HSE gives Mn replacing Ga in IGZO in P2/m, No. 10 (Ga and Zn ordered in rows, charge +2, spin 1, about Cs symmetry, nucleus: Ga with 5 O at 1.85 to 2.09 Å, 3.35 Å from the atom with the most spin, mean of 2 alike) a quadrupole coupling eQVzz/h of ⁶⁹Ga of 31.0 MHz, a field-gradient asymmetry η of 0.33, a net spin on the atom (in its Voronoi cell) of 0.001 electrons, a net s spin on the atom (in its PAW sphere) of 0.001 electrons and a net d spin on the atom (in its PAW sphere) of -0.001 electrons. r²SCAN on r²SCAN+rVV10 geometries gives the reaction Si-O + H2O → Si-OH + H-O of one molecule with one Si-O bond in H-free amorphous silicon oxycarbide with 9 at.% C (Si42C10O64 model) (lowest found in a search over such bonds) (remark: barely checked against measurements; the glass is a bond-switching model; probably about 0.2 eV too low, to judge by coupled cluster on molecules) a transition-state energy (relative to the free gas and the empty glass) of -0.01 eV. r²SCAN with semicore states predicts that an O atom (bonded to 1 In and 3 Zn at 1.96 to 2.18 Å) in amorphous oxide of In and Zn in the atomic ratio 1:3 (defect-free, quenched sample 1) (remark: such values missed their lab check; a learned potential made the glass; the sign means little, as η is near 1) has a quadrupole coupling C_Q of ¹⁷O of 1.60 MHz. r²SCAN+rVV10 predicts that BuOH adsorbed on diamond(100)-(2×1), with one H on each dimer atom (coverage 0.99 per nm², intact) has a deformation energy of the surface of 0.00 eV, a deformation energy of the adsorbate of 0.01 eV, an interaction energy of the deformed adsorbate and surface of -0.41 eV and a nonlocal dispersion term of the adsorption energy of -0.31 eV. r²SCAN predicts that an interstitial O2 molecule in amorphous In-Ga-Zn oxide (In:Ga:Zn = 5:1:3) (at a site beside a void where it rests at charge 0 as a triplet O2 molecule, with O bonded to no metal, and O bonded to In at 2.59 Å, Fermi level at the conduction band minimum, against O2 gas) (remark: a learned potential made the glass; not checked against measurements, and a related check on crystals missed; without dispersion; one site in one model) has a formation energy (charge 0) of 0.30 eV and a formation energy (charge -1) of 0.07 eV. PBE0-D3(BJ)//ωB97X-D3(BJ) predicts that the gas-phase dissociative electron attachment e⁻ + BaH2 → BaH + H⁻ (remark: not checked against measurements) has a thermochemical threshold energy at 0 K of 1.74 eV. r²SCAN gives Al replacing C in 4H-silicon carbide in P63mc, No. 186 (on the 2b site with 4 Si neighbours at a mean 1.88 Å) (remark: a lower state may be missing; the spin is unsure) a unpaired electrons (charge +5) of 0.0, a unpaired electrons (charge +3) of 2, a unpaired electrons (charge +1) of 2 and a unpaired electrons (charge -1) of 0.0. r²SCAN+rVV10 gives tetragonal (P42/nmc) ZrO2 with Al on 6.25% of the cation sites, Ge on 3.12% of the cation sites and compensating vacancies on 1.56% of the O sites (stress-free, one quasi-random Zr29Al2GeO63 cell) an effective coordination number of O of 3.1 and a mean bond length of O of 2.095 Å. RPBE//rev-vdW-DF2 gives the zirconium disilicide(110) surface in Cmcm, No. 63 (outer planes as cut: Si/Si/Si/Zr at depths of 0.0/0.4/1.1/1.6 Å, axes: 3.7 × 14.8 × 3.7 Å) (remark: not checked against measurements) a surface energy (at mid-range chemical potentials) of 1.45 J/m2. HISS predicts that a Ga dangling bond (backed by three N) near the interface of SiO2 on the polar faces of GaN (0.7 Å into the GaN from interface 1, the Ga face, (0001), of GaN against SiO2, total charge 0, reaction: Ga• + H2 → Ga-H + H) (remark: one path at one site in one model; the released atom ends up bonded, not free; an end point may not be fully relaxed; not checked against measurements) has a forward barrier of 0.91 eV, a reverse barrier of 0.47 eV and a reaction energy (final less initial state) of 0.45 eV. rev-vdW-DF2 gives solid In(C5H10NOS)3 (C5H10NOS has SMILES CCN(CC)C(=O)[S-]) (molecular crystal, space group P-1, 2 formula units per primitive cell) (remark: this method missed its lab check on differences between like compounds) a change in zero-point energy on sublimation of -5.3 kJ/mol. r²SCAN+rVV10 gives an N atom (in C4H12N, which has no bond to the surface; bonded to 3 H and C; donating 2 H bonds to O) of reacted BuNH2 (turned into C4H12N (with H from the slab, with no bond to the surface)) on hydroxyl-covered anatase TiO2(001) with a terminal OH density of 4.7 × 10¹⁴ cm⁻² (coverage 0.78 per nm²) (remark: the real surface's full reconstruction is left out; other products may be lower) a shortest bond length N-H of 1.02 Å, a longest bond length N-H of 1.07 Å, a bond length N-C of 1.49 Å, a shortest hydrogen-bond length from H to its acceptor (donated to O) of 1.61 Å and a height above the adsorbate-free surface's top heavy atom of 1.7 Å. CCSD(T)//ωB97X-D3(BJ) gives the gas-phase dissociative electron attachment e⁻ + InH(OtBu) → In(OtBu)⁻ + H (remark: not checked against measurements) a thermochemical threshold energy at 0 K of 0.68 eV. rev-vdW-DF2 gives Al(CH3CH(CH2)CH3)(CH2CHCH2) fragment on the aluminum/Co-terminated CoAl(110) surface a shortest bond from adsorbate Al to surface Co of 2.27 Å, a shortest bond from adsorbate Al to surface Al of 2.80 Å, a shortest bond from adsorbate C to surface Co of 2.05 Å, a longest Al-C bond length within the adsorbate of 2.40 Å and a longest C-C bond length within the adsorbate of 1.54 Å. PBE0-D3(BJ)//ωB97X-D3(BJ) gives gaseous GaHFCl (name: chlorofluorohydridogallium) a vertical ionization energy of 11.84 eV. r²SCAN with semicore states gives an O atom (bonded to 1 Ga and 2 Zn at 1.84 to 1.94 Å) in amorphous In-Ga-Zn oxide (In:Ga:Zn = 1:1:4) (defect-free, quenched sample 4) (remark: such values missed their lab check; a learned potential made the glass) a quadrupole coupling C_Q of ¹⁷O of 1.76 MHz.